First-principles data

1. YPO4(100)–Ir(001) interface: r2SCAN+rVV10 with HSE06 band edges φ_Bn 4.38 eV
2. Fm-3m Pt(100) on P42/nmc HfO2(001), fit 2: r2SCAN+rVV10 with HSE06 band edges (remark: this method failed a lab check: a barrier's change between two metals on one substrate) φ_Bn 2.59 eV, φ_Bp 3.71 eV [measured: Pt on HfO2: Schottky barrier for electrons 3.3 eV (film, from band gap minus valence band offset, XPS), Schottky barrier for holes 2.8 eV (film, 298 K, insulator valence band top to Pt Fermi level, XPS valence band spectra)]
3. ZrSi2 on a Si(110) substrate: r2SCAN with HSE06 band edges φ_Bn 0.498 eV, φ_Bp 0.621 eV [measured: ZrSi2 on Si: Schottky barrier for electrons 0.55 eV (n-type), Schottky barrier for holes 0.55 eV (p-type)]
4. SnO2(100) (P42/mnm) contacted by MgCu2(100) (Fd-3m): r2SCAN+rVV10 with HSE06 band edges (remark: this method failed a lab check: a barrier's change between two metals on one substrate) φ_Bn -0.387 eV, φ_Bp 3.24 eV